Crystal, System, Theory, Remark, Result
(101) face of α-cristobalite (SiO2) bearing 4.9 single silanols (≡Si–OH) per square nanometre, "reaction O-AlMe(OiPr)* + NH3 → O-AlMe(NH2)* + iPrOH (co-reactant's ligand exchange; following O-H* + AlMe2(OiPr) → O-AlMe(OiPr)* + CH4; the grafted Al is bonded to one O and one OH of the surface), 1.63 nm² cell", HSE06-D3(BJ)//r2SCAN+rVV10 with a ωB97M-V cluster correction, r2SCAN+rVV10 missed its lab check on barriers, "E(TS) − E(adsorbed reactants) 0.72 eV; ΔE_TS (vs. separated reactants) -0.08 eV; E_a,rev (from adsorbed products) 0.09 eV"
silicon (100) surface in the 2×1 reconstruction with one chlorine atom at each end of every dimer, "etch step (*Si)2(*SiCl)SnCl + Cl2(g) → (*Si)2SnCl2 + *SiCl2 (Cl2 breaking the Sn-Si dimer bond; Sn in place of the reacting Si atom), 1.18 nm² cell", r2SCAN+rVV10, "this method missed its lab check on barriers; a lower path may exist; a spin crossing wasn't calculated; a state is metallic, and so sensitive to the k-mesh; its electronic state is in doubt", E(TS) − E(adsorbed reactants) 0.87 eV; ΔE_TS vs. isolated reactants 0.62 eV; overall activation energy (maximum energy increase from any state to any subsequent state) 0.87 eV
"Si0.5Ge0.5(100)-(2×1), with one H on each dimer atom", "etch step (*Si)Ge(OH)3 + H2O(g) + H2O(g) → *SiH + Ge(OH)4(g) + H2O(g) (H2O breaking the last Ge-Si back bond, with a second H2O as the proton's relay; once the site has reacted with 2 H2O), at the Ge that starts bonded to O at 1.78, O at 1.79, O at 1.80 and Si at 2.39 Å, whose 2.39 Å bond breaks, 1.22 nm² cell", r2SCAN+rVV10, this method missed its lab check on barriers; a lower path may exist; one random arrangement of the alloy, "E(TS) − E(adsorbed reactants) 1.94 eV; ΔE_TS vs. isolated reactants 0.82 eV; max(E_later − E_earlier) over all pairs of states on the reaction pathway, desorption included 1.94 eV"
"bare Ge(100), with buckled dimers (p(2×2))", "reaction H2S → SH* + H* (dissociative adsorption), 1.28 nm² cell", HSE06-D3(BJ)//r2SCAN+rVV10, r2SCAN+rVV10 missed its lab check on barriers, "surface reaction barrier from the adsorbed reactant, E_act 0.32 eV; energy of the transition state above the separated reactants -0.52 eV; energy barrier of the reverse step 1.00 eV"
β-Si3N4(0001) with NH2 and NH coverages of 6.0 and 6.0 nm⁻², "etch step (*N)2(*NH)SiBr + HF(g) + H2O(g) → (*N)2(*NH)SiF + HBr(g) + H2O(g) (HF replacing Br, with H2O as the proton's relay), 1.50 nm² cell", rev-vdW-DF2//r2SCAN+rVV10, r2SCAN+rVV10 missed its lab check on barriers; a higher saddle may lie on the way; a proton is already shared or passed in the adsorbed state; the saddle covers only part of the step, E(TS) − E(adsorbed reactants) 1.69 eV
"chlorinated monoclinic HfO2(-111), with 9.2 Cl per nm²", "ligand transfer Cl* + Hdmae → dmae* + HCl (dmae = 2-dimethylaminoethoxide), which hands dmae to a top Hf atom (originally bonded to 4 O and 3 Cl), 1.31 nm² cell", HSE06-D3(BJ)//r2SCAN+rVV10, r2SCAN+rVV10 missed its lab check on barriers; a lower path may exist; includes the strain of a crowded layer, forward activation barrier starting from the adsorbed reactant 1.40 eV; ΔE_TS (relative to the separated reactants) 0.65 eV; largest cumulative energy rise from any state to a later one on the reaction and desorption pathway 1.40 eV